Calculated properties

Task: estimate the HSE result for the (010) surface of Ag5Cu in Cm (5.6 Å thick).
Answer: work function 4.03 eV

Task: estimate the r²SCAN result for the (11-20) surface of Zr2S in P-3m1 (7.0 Å thick).
Answer: density of states within about 0.2 eV of the Fermi level 0.911 states/eV per atom

Q: What does GGA-PBEsol give for the (001) surface of HfPd8Al2 in Immm (18.2 Å thick)?
A: The surface energy is 1.77 J/m2.

Task: estimate the r²SCAN+rVV10 result for Zn substituting for Cu in CaLaCuSe2Te in Cmcm (1 of 6 replaced).
Answer: substitution energy 0.57 eV

Task: estimate the LDA+U result for the (001) surface of UPb2TeO8 in P21/c (7.9 Å thick).
Answer: ionization potential 6.18 eV

Task: estimate the HSE result for Be substituting for Ga (next to 1 As, 2 P and 1 Sb) in Ga3PAsSb in Pmn21 (1 in 12) (remark: doubtful: it includes the strain energy of another functional's geometry).
Answer: substitution energy 0.84 eV

Task: estimate the DFT-LDA result for a neutral O interstitial defect in V3Cr5 in P4/mmm (Cr-rich limit, 32-atom supercell) (remark: doubtful: it includes the strain energy of another functional's geometry).
Answer: formation energy -2.13 eV

Q: What does GGA-PBEsol give for the (100) surface of CrAs2 (chromium diarsenide) in C2/m (7.6 Å thick)?
A: The magnetic moment is 0.29 μB/atom.

Q: What does GGA-PBEsol give for SrAg2S2 in P-3m1?
A: The hole mass (harmonic mean over directions) is 0.312 m_e, the shear modulus (Hill average) is 26.53 GPa, the Young's modulus (Hill average) is 70.19 GPa, the elastic constant C11 is 108.6 GPa and the elastic constant C12 is 47.60 GPa.

Task: estimate the r²SCAN+D3(BJ) result for a sheet of ThOPo in P4/nmm (2 ML).
Answer: ionization potential 5.21 eV

Task: estimate the EAM (force field) result for Fe4PtNi3 in R3m.
Answer: lowest optical phonon at the zone centre (negative if imaginary) 36.16 cm⁻¹

Q: What does vdW-DF3-opt2 give for Zr6VGa2 in P-62m?
A: The theoretical band gap is 0.00 eV.

Q: What does PET-OMAD-S (machine-learned potential) give for the (10-10) surface of Au7Cu2 in P-62m (13.3 Å thick)?
A: The surface energy is 1.25 J/m2.

Q: What does HSE give for the (101) surface of YSc4Pd5 in P4/mmm (13.0 Å thick)?
A: The theoretical band gap is 0.00 eV.

Task: estimate the GGA-PBEsol result for FeIr3 in P4/mmm.
Answer: density of states within about 0.4 eV of the Fermi level 1.086 states/eV per atom and largest spin moment on one atom 2.275 μB

Q: What does r²SCAN+D3(BJ)-ATM give for the (100) surface of beta-NaFeO2-type lithium indium disulfide (6.9 Å thick)?
A: The ionization potential is 6.20 eV.

Q: What does GGA-PBEsol give for the (100) surface of LaRhPdSbAs in P4/nmm (17.9 Å thick)?
A: The theoretical band gap is 0.00 eV.

Task: estimate the HISS result for Hf4PdPtNi2Si4 in Pm.
Answer: theoretical band gap 0.87 eV

Task: estimate the r²SCAN result for the (010) surface of Y2Ni2Sn in Immm (8.3 Å thick).
Answer: work function 3.87 eV

Q: What does HISS give for the (110) surface of BaLa3 in P4/mmm (5.2 Å thick) (remark: doubtful: it includes the strain energy of another functional's geometry)?
A: The surface energy is 0.50 J/m2.

Q: What does GGA-PBEsol give for a (100) film of YInGaN3 (ca. 11 Å thick, in the ordered crystal's own setting)?
A: The theoretical smallest direct gap is 1.479 eV.

Task: estimate the PET-MAD-S 1.6 (machine-learned potential) result for ordered Cd0.4Zn0.6S in C2.
Answer: volume 21.7 Å³/atom

Q: What does HSE give for the (10-11) surface of Nb6Cu7 in R-3m (12.6 Å thick)?
A: The theoretical band gap is 0.00 eV.

Q: What does HSE give for a neutral N self-interstitial in ordered Sc0.2In0.8N in Cm (30-atom host supercell)?
A: The theoretical gap between filled and empty levels is 0.740 eV, the net spin moment of the cell is 1 μB and the largest spin moment on one atom is 0.312 μB.

Q: What does HISS+SOC give for a (100) film of CsHSe (about 10 Å thick (on the ordered crystal's own axes), with Na for the outermost Cs)?
A: The theoretical band gap is 3.82 eV.

Q: What does SCAN+rVV10 give for the (11-20) surface of Li2MgZnN2 in R3m (5.2 Å thick)?
A: The electron affinity is 2.99 eV.

Q: What does r²SCAN give for Se substituting for N in HfN in P63/mmc (1 in 24)?
A: The lattice constant a is 3.169 Å, the lattice constant c is 5.498 Å, the mean distance from the doped site to its 6 nearest neighbours is 2.491 Å and the change in volume per atom is 2.906 %.

Task: estimate the GGA-PBEsol result for the (110) surface of MnRhCoSi in F-43m (4.1 Å thick).
Answer: density of states within about 0.2 eV of the Fermi level 0.756 states/eV per atom, spin polarisation near the Fermi level 3.55 % and largest spin moment on one atom 3.615 μB

Q: What does r²SCAN give for Fe substituting for Nb in Ca2Nb2O7 (calcium pyroniobate) in Fd-3m (1 of 8 replaced)?
A: The lattice constant a is 10.36 Å, the mean distance from the doped site to its 6 nearest neighbours is 1.851 Å and the change in volume per atom is -2.267 %.

Q: What does r²SCAN give for the (100) surface of FrAuI2Cl in I4/mmm (8.1 Å thick)?
A: The ionization potential is 6.09 eV.

Task: estimate the r²SCAN result for Cd substituting for Si in Zr2Si (dizirconium silicide) in I4/mcm (with 25% cadmium).
Answer: lattice constant a 6.689 Å, lattice constant c 5.418 Å, mean distance from the doped site to its 10 nearest neighbours 2.899 Å and change in volume per atom 4.155 %

Task: estimate the GGA-PBEsol result for Sn substituting for Te in NiAs-type magnesium telluride (1 of 36 replaced) (remark: doubtful).
Answer: net spin moment of the cell 0.500 μB and largest spin moment on one atom 0.139 μB